DFT results

crystal  symmetry  system  theory  remark  result
PbSnTi2Ta4  C2  -  DFT (LDA)  doubtful: it includes the strain energy of another functional's geometry  formation energy 0.02 eV atom⁻¹
In5CuPd6  C2/m  neutral V_Pd defect (next to 2 Cu, 6 In and 6 Pd), 24-atom cell, from the pure elements  DFT (r2SCAN)  -  formation energy E_f 0.87 eV
LuLa3O6  Pm  N_O defect (site 1 of 6), 1 in 18  AM05  -  total magnetization of the cell 1 Bohr magnetons; largest on-site spin moment 0.484 Bohr magnetons
CuPd2V  P4/mmm  -  SevenNet-0 (machine-learned potential)  -  lowest q = 0 optical phonon frequency ν_opt (minus sign if imaginary) 78.77 1/cm
Al5PAsSb3  R3m  neutral V_As defect, 40-atom cell, from the pure elements  hybrid DFT (HSE06)  doubtful: it includes the strain energy of another functional's geometry  formation energy E_f 4.38 eV
TiW2HfO8  Cmm2  neutral V_O defect (site 3 of 4), 24-atom cell  DFT (r2SCAN)  -  mean radial displacement of the defect's first coordination shell (positive outward) -0.111 Å; largest displacement of a host atom 0.364 Å
SnSc5Te5  C2/m  -  DFT-PBEsol  -  bulk modulus B 56 GPa
LaPtGa2Al4  P4/mmm  -  PET-MAD-S 1.6 (machine-learned potential)  -  mean atomic volume 18.9 Å3/atom
Li2PtAl  F-43m  (110) surface, 12.7 Å film  DFT (r2SCAN)  -  surface energy 1.11 J/m2
Al4GaNAs4  Cm  Si_As defect (site 1 of 4), 1 in 20  DFT (r2SCAN)  -  length of lattice vector a 12.74 Å; cell length b 3.789 Å; unit-cell parameter c 9.428 Å; average bond length at the dopant site (4 nearest neighbors) 2.410 Å; change in cell volume per atom -0.064 %
Cu2AgAsSe3S  Cm  -  hybrid DFT (HSE06)  doubtful: it includes the strain energy of another functional's geometry  energy relative to the composition-weighted average of AgCu2AsS4 and AgCu2AsSe4 in their I-42m forms 1.762 meV atom⁻¹
CoMo2W2  Cm  -  DFT-PBEsol  -  lowest q = 0 optical phonon frequency ν_opt (minus sign if imaginary) 134.6 1/cm